Simulation summary

At the r2SCAN+rVV10 level, the reaction O-InMe2* + H → O-InMe* + CH4 (ligand's removal by a hydrogen atom; following O-H* + InMe3 → O-InMe2* + CH4; the grafted In is bonded to one O and one OH of the surface) on α-cristobalite SiO2(101) at a hydroxyl coverage of 4.9 nm⁻² (one OH per silanol Si) (slab area 1.63 nm² per cell) (remark: not checked against measurements; a lower path may exist) shows a transition-state energy (relative to the separated reactants) of -0.32 eV, a reverse barrier (from the adsorbed products) of 1.73 eV and an overall barrier (largest rise from any state to a later one, desorption included) of 0.17 eV. At the r2SCAN+rVV10 level, the reaction B-C + CH3OH → B-OCH3 + H-C of one molecule with one B-C bond in a-SiBCN containing 8 at.% H (Si28B24N54C8H10 cell) (at one representative 1.55 Å B–C bond, attacked B coordinated by 2 N and 1 C, leaving C by 2 B and 2 Si at 99°, 111° and 118° to that bond) (remark: barely checked against measurements; the glass is a bond-switching model; this glass's gap and easiest reactions may be those of defects; probably about 0.2 eV too low, to judge by coupled cluster on molecules) shows a transition-state energy (relative to the free gas and the empty glass) of 1.66 eV and an activation barrier (from the molecule's lowest state beside the bond) of 2.47 eV. At the rev-vdW-DF2 on r2SCAN+rVV10 geometries level, the reaction Si-O + HF → Si-F + H-O of one molecule with one Si-O bond in amorphous Y2Si2O7 (lowest found in a search over such bonds) (remark: barely checked against measurements; a learned potential made the glass; probably about 0.2 eV too low, to judge by coupled cluster on molecules; the search is unsure in glasses with a metal; the molecule may have easier ways to react; the attacked bond doesn't fully break) shows a transition-state energy (relative to the free gas and the empty glass) of 0.17 eV. At the rev-vdW-DF2 on r2SCAN+rVV10 geometries level, the reaction Si-H + H2S → Si-SH + H2 of one molecule with one Si-H bond in a-Si:H with 10 at.% H (H12Si108 model) (one 1.49 Å site chosen for a low transition-state energy, attacked Si having 1 H and 3 Si nearest neighbours, leaving H having 1 Si) (remark: barely checked against measurements; a learned potential made the glass; other bonds change too; some cells of the glass have a lower form; probably about 0.2 eV too low, to judge by coupled cluster on molecules) shows a transition-state energy (relative to the free gas and the empty glass) of 1.00 eV. According to HSE06-D3(BJ)//r2SCAN+rVV10, the etch step Cl(g) → Cl (on its neighbour Si), with none of the surface's bonds parted (the first reaction of Cl• near the Si-Si back bond of (*O)(*Si)(*SiCl)SiCl; O inserted in one of its back bonds) on Si(100)-(2×1) slab fully Cl-capped at the dimers, one Cl per dimer atom (1.18 nm^2 surface supercell) (remark: this method missed its lab check on barriers; another bond may react more easily; its electronic state is in doubt; semilocal DFT tends to lower or remove radicals' barriers; the etchant has already bound at the start; the path was followed in a higher electronic state; the saddle may be that of another motion; without the halogen atom's spin-orbit coupling) has a transition-state energy (relative to the separated reactants) of -1.12 eV. According to rev-vdW-DF2 on r2SCAN+rVV10 geometries, the reaction W-O + H2S → W-SH + H-O of one molecule with one W-O bond in amorphous WO3 (at one 1.7 Å bond picked for a low transition state, with the attacked W bonded to 4 O, and the leaving O to 1 W) (remark: barely checked against measurements; a learned potential made the glass; other bonds change too; its cells are open ones, with large voids; probably about 0.2 eV too low, to judge by coupled cluster on molecules; the search is unsure in glasses with a metal; the attacked bond doesn't fully break) has a transition-state energy (relative to the free gas and the empty glass) of -0.21 eV. At the r2SCAN+rVV10 level, the reaction Ge-Ge + HF → Ge-F + H-Ge of one molecule with one Ge-Ge bond in a-GeSe (cleaving one typical 2.5 Å bond, attacked Ge center with 2 Se and 2 Ge ligands, leaving Ge with 2 Se and 2 Ge, angles to the bond at the leaving atom 92°, 99° and 144°) (remark: barely checked against measurements; a learned potential made the glass; probably about 0.2 eV too low, to judge by coupled cluster on molecules) shows a transition-state energy (relative to the free gas and the empty glass) of 1.52 eV and an activation barrier (from the molecule's lowest state beside the bond) of 2.02 eV. According to r2SCAN+rVV10, the reaction Al-O + NH3 → Al-NH2 + H-O of one molecule with one Al-O bond in amorphous LaAlO3 (at one 1.79 Å bond picked as typical, with the attacked Al bonded to 4 O, and the leaving O to 2 Al and 1 La at angles of 93° and 126° to the bond) (remark: barely checked against measurements; a learned potential made the glass; other bonds change too; probably about 0.2 eV too low, to judge by coupled cluster on molecules; the search is unsure in glasses with a metal; the attacked bond doesn't fully break; includes a lasting rearrangement of the glass) has a transition-state energy (relative to the free gas and the empty glass) of 2.22 eV. According to r2SCAN on r2SCAN+rVV10 geometries, the reaction Si-O + HBr → Si-Br + H-O of one molecule with one Si-O bond in hydrogen-free a-SiOC containing 9 at.% carbon (Si42C10O64 cell) (one site picked for a low-lying TS, d(Si–O) = 1.68 Å, ∠Si–O–Si = 125°, attacked Si bound to 3 O + 1 C, leaving O to 2 Si) (remark: barely checked against measurements; the glass is a bond-switching model; probably about 0.2 eV too low, to judge by coupled cluster on molecules) has a transition-state energy (relative to the free gas and the empty glass) of 0.44 eV and an activation barrier (from the molecule's lowest state beside the bond) of 0.63 eV. According to r2SCAN+rVV10, the reaction As-Se + HF → As-F + H-Se of one molecule with one As-Se bond in amorphous As2Se3 (at one 2.41 Å bond picked for a low transition state, with the attacked As bonded to 3 Se, and the leaving Se to 2 As at an angle of 89° to the bond) (remark: barely checked against measurements; a learned potential made the glass; probably about 0.2 eV too low, to judge by coupled cluster on molecules) has a transition-state energy (relative to the free gas and the empty glass) of 0.55 eV and an activation barrier (from the molecule's lowest state beside the bond) of 1.01 eV. At the rev-vdW-DF2//r2SCAN+rVV10 level, the etch step (*N)2(*NH)Si(OH) + HCl(g) → (*N)2(*NH)SiCl + H2O(g) (HCl replacing OH) on (0001) face of beta-Si3N4 carrying 6.0 NH2 and 6.0 NH groups per square nanometer (supercell cross-section 1.50 nm²) (remark: r2SCAN+rVV10 missed its lab check on barriers; a higher saddle may lie on the way) shows a transition-state energy (relative to the separated reactants) of 1.33 eV and a reverse barrier (from the adsorbed products) of 1.47 eV. At the r2SCAN+rVV10 level, the reaction S-S + H2O → S-OH + H-S of one molecule with one S-S bond in a-GeS2 (single S–S bond (2.06 Å) chosen for a low TS energy, attacked S with 1 S and 1 Ge neighbours, leaving S with 1 S and 1 Ge neighbours at an angle of 100° to the bond) (remark: barely checked against measurements; a learned potential made the glass; other bonds change too; probably about 0.2 eV too low, to judge by coupled cluster on molecules; the highest of 2 saddles) shows a transition-state energy (relative to the free gas and the empty glass) of 1.65 eV and an activation barrier (from the molecule's lowest state beside the bond) of 2.11 eV.